Simulation summary

1. one Ar atom on free-standing monolayer 1H-MoS2 with one Mo vacancy: transition-state theory on r2SCAN+rVV10 (remark: not checked against measurements; a lower site may be missing; rough, by a factor of ten or more; no tunnelling) log10 of the number of permeation-barrier crossings per pore per second from feed gas at 1 bar and 25 °C -65.3, common logarithm of the kinetic prefactor in s⁻¹ for transmission through one opening from gas at 1 bar and 25 °C 5.7, log10 of the number of permeation-barrier crossings per pore per second from feed gas at 1 bar and 400 °C -25.5, common logarithm of the kinetic prefactor in s⁻¹ for transmission through one opening from gas at 1 bar and 400 °C 5.9